{"compound": "NbPd", "space_group": "C2/m", "system": "(100) surface, 18.1 Å film", "method": "r2SCAN+SOC", "electron work function [eV]": 4.30}